crystal & symmetry & system & method & remark & result \\
\hline
GeC & P-6m2 & neutral C-on-Ge antisite, 36-atom cell, Ge-rich & GGA-PBEsol & - & formation enthalpy 1.3 eV \\
Hf$_3$WAl$_2$C$_2$ & P3m1 & Si substituting for C (Si$_\text{C}$) (next to 3 Hf and 3 W), sublattice concentration 1/8 & GGA-PBE & doubtful: it includes the strain energy of another functional's geometry & substitution energy 2.6 eV \\
ordered LaNi$_2$Si$_{1.5}$Ge$_{0.5}$ & Amm2 & - & revPBE & doubtful: it includes the strain energy of another functional's geometry & enthalpy of formation -0.7 eV atom⁻¹ \\
layered LiCoO2 & R-3m & (11-20) surface, 7.1 Å film & GGA-PBE & - & nearest-neighbor distance averaged over all atoms 1.917 Å; vertical distance between the film's topmost and bottommost nuclei 5.548 Å; minimum interatomic distance 1.864 Å \\
Ru2IrCo & I4/mmm & - & GGA-PBE & - & cell parameter a 3.723 Å; c-axis lattice parameter 7.608 Å; calculated density 14.28 g/cm3; nearest-neighbor distance averaged over all atoms 2.632 Å; minimum interatomic distance 2.632 Å \\
TaNb5N10 & Cm & - & GGA-PBEsol & - & enthalpy of formation -1.0 eV atom⁻¹ \\
bismuth oxytelluride & - & (101) surface slab, thickness ≈ 8 Å, indices referred to the ordered cell, As substituted for the outermost Bi & GGA-PBEsol & - & ionization energy 5.3 eV \\
B2 cesium hydride & - & (110) face, 5.4 Å thick film & GGA-PBE & - & EA 0.7 eV \\
ordered In$_{0.25}$Ga$_{0.75}$As & Cm & - & GGA-PBEsol & - & V/N 24 Å3/atom \\
ordered In$_{0.5}$Ga$_{0.5}$Sb & P3m1 & - & PET-OMat-S+D3(BJ) (machine-learned potential) & - & V/N 32 Å3/atom \\
ordered YSc$_{0.5}$In$_{0.5}$N$_2$ & P4mm & - & GGA-PBEsol & - & cell parameter a 3.351 Å; c-axis lattice parameter 9.384 Å; calculated density 6.204 g/cm3; nearest-neighbor distance averaged over all atoms 2.273 Å; minimum interatomic distance 2.226 Å \\
ordered Zn$_{0.5}$Cd$_{0.5}$S$_{0.5}$Se$_{0.25}$Te$_{0.25}$ & Pm & - & mBJ & - & directional harmonic mean hole mass ⟨1/m$_h$*⟩⁻¹ 0.454 m_0 \\
wurtzite InAs & P63mc & neutral As interstitial, 36-atom cell, As-rich & r²SCAN & - & formation enthalpy 2.6 eV \\
Rb$_2$Se$_3$ & Cmc2$_1$ & - & GGA-PBEsol & - & enthalpy of formation -0.8 eV atom⁻¹ \\
BaSrMgWO$_6$ & F$\bar{4}$3m & - & PET-MAD-S 1.6 (machine-learned potential) & doubtful: the cell and its end members may not have kept one structure & mixing energy relative to Ba$_2$MgWO$_6$ and Sr$_2$MgWO$_6$ in the Fm$\bar{3}$m structure 7.238 meV/atom \\
KMnFeAs$_2$ & Cmme & - & GGA-PBEsol & - & enthalpy of formation -0.3 eV atom⁻¹ \\